DFT results

Task: estimate the r²SCAN+rVV10 result for Y₆Sb₅Se (C2/m).
Answer: states at Fermi level with spin-orbit coupling 0.19 per eV per atom

Q: What does DFT-r2SCAN give for YAu₈ (I4/mmm)?
A: The states at Fermi level with spin-orbit coupling is 0.35 per eV per atom.

Q: What does DFT-r2SCAN give for NiRh6Ir (C2/m)?
A: The states at Fermi level with spin-orbit coupling is 1.17 per eV per atom and the cohesive energy with spin-orbit coupling is 5.31 eV/atom.

Task: estimate the DFT-r2SCAN result for U₃Pt₃Sn₄ (I4̄3d).
Answer: states at Fermi level with spin-orbit coupling 1.01 per eV per atom